Computed values

gas-phase TeF4 fragmenting into TeF3 and atomic fluorine by PBE0-D3(BJ)//ωB97X-D3(BJ) (remark: not checked against measurements) => dissociation energy at 0 K 4.22 eV
MoOCl4 adsorbed on the α-quartz SiO2 (0001) surface (9.7 geminal silanols nm⁻²), adsorbed without dissociation, 0.70/nm² by r2SCAN+rVV10 (remark: this method missed its lab check) => adsorption energy E_ads (negative = exothermic) -0.80 eV
amorphous In-Ga-Zn oxide (In:Ga:Zn = 4:2:3), O atom (bonded to 2 In and 2 Zn at 2.05 to 2.10 Å), defect-free, quenched sample 3 by r²SCAN (remark: such values missed their lab check; a learned potential made the glass) => C_Q (e²qQ/h) of ¹⁷O 2.97 MHz, electric field gradient asymmetry parameter 0.87
Mo(110), with half a layer of O in threefold hollows (2×1), C atom (in C8H10O2Ru; bonded to 3 C and Ru; one of 2 alike) of reacted tricarbonyl(2,3-dimethylbutadiene)ruthenium (split into C8H10O2Ru (on Mo and O) and CO (on Mo)), coverage 0.89 per nm² by PBEsol ΔSCF on r2SCAN+rVV10 geometries (remark: not checked against measurements; other products may be lower) => core-level C 1s binding-energy shift (relative to C bonded to 3 C and Ru in gaseous Ru(dmbd)(CO)3, after adding the adsorbate-free surface's work function) -1.01 eV
iridium thermal ALD on the Ir(111) surface by alternating IrCl3 and CH3CH(CH3)OH pulses, doses: 10 Pa for 2 s then 100 Pa for 10 s, with 5 s purges by a mean-field microkinetic model on optB88-vdW//rev-vdW-DF2 (worse than guessing on published processes) (remark: this model missed its lab check; unlimited, CVD-like growth from an endless supply of gas) => net per-cycle Ir growth at 300 °C 22 atoms/nm²
alpha-TeO2 [#92], S at the O position, chemical potentials referenced to the elemental phases by HSE (remark: not checked against measurements) => defect formation energy with E_F halfway between the VBM and CBM 2.66 eV, most stable charge state with the Fermi level at midgap 0.00 e, formation energy at the VBM for charge state +4 -2.98 eV, formation energy at the VBM for charge state 0 2.66 eV, formation energy at the VBM for charge state -2 9.20 eV
otherwise clean Ge(001)-2×1 under −1.5% in-plane strain, reaction H* + H* → H2(g) (recombinative desorption) at neighbouring atoms of two dimers in one row (Ge-H and Ge-H), 2.48 nm² surface cell by RPBE//r2SCAN+rVV10 (remark: not checked against measurements) => overall reaction energy, products separated 0.44 eV, surface reaction energy excluding product desorption 0.46 eV, desorption energy of the gas-phase product -0.02 eV
fourth intermediate in the aqueous cleavage of the Si-N bond of Si(NH2)2(OH)-NHSiH3 (a cluster model of silicon nitride) by water (helped by F⁻), 3 further explicit waters, etchant at 1 mol/L, associative path; at this point: adduct by B3LYP-D4/C-PCM => Si–N distance to the leaving group 2.068 Å